| compound | symmetry | system | functional | remark | energy of substitution [eV] |
|---|---|---|---|---|---|
| NaCl-type InP | - | substitutional Zr impurity at the In site (Zr_In), 1 out of 16 | PET-OMat-S (machine-learned potential) | - | -2.11 |
| Cd3 Se2 Te2 Zn1 | No. 25 | substitutional In impurity at the Cd site (In_Cd) (site 1 of 3), 1 out of 12 | HSE | - | 1.15 |
| Rh1 Si2 | No. 12 | substitutional Pd impurity at the Rh site (Pd_Rh) (site 2 of 2), 1 out of 12 | HSE | - | 0.90 |
| In5Ga3P6Sb2 | Fmm2 | Mg substituting for In (next to 4 P), 1 in 10 | HSE | doubtful: it includes the strain energy of another functional's geometry | 0.19 |
| C1 Hf2 N2 Zr1 | No. 12 | substitutional O impurity at the N site (O_N), 1 out of 10 | HSE | - | -1.31 |
| ScRhAu2 | P4/mmm | Hf substituting for Sc, 1 in 8 | HSE | - | 0.74 |
| stibnite Sb2S3 | Pnma | Ta substituting for Sb (5-fold site), 1 in 16 | mBEEF | doubtful: it includes the strain energy of another functional's geometry | -0.25 |
| Ga2 P1 Sb1 | No. 1 | substitutional Al impurity at the Ga site (Al_Ga) (site 4 of 6), 1 out of 12 | optB88-vdW | doubtful: it includes the strain energy of another functional's geometry | -0.52 |